Computed values

ZrMg2O4 (space group C2/m) by G0W0+BSE => lowest direct exciton binding energy 1.117 eV, E_opt (first bright exciton) 5.354 eV, n(589 nm) with excitonic effects 1.839
NbZrAs (space group I4/mmm), biaxially strained by +0.8% in the (001) plane by HSE06 hybrid DFT => frequency of the lowest Γ-point optical mode (negative values denote imaginary frequencies) 116.3 1/cm
Ni3In (space group Pm-3m) by AM05 => magnetic moment per atom 0.18 Bohr magnetons per atom
AlB2-type CrB2 (space group P6/mmm), +2.25% biaxial strain in the (11-20) plane, other dimensions held by HSE06 hybrid DFT => calculated VBM–CBM gap 0.00 eV [observed: unstrained CrB2 (P6/mmm): band gap = 0 eV (a metal, no gap)]